Simulation summary

LaRh2Zn3 (P6/mmm) by DFT-r2SCAN → total magnetic moment per atom 0.00 Bohr magnetons per atom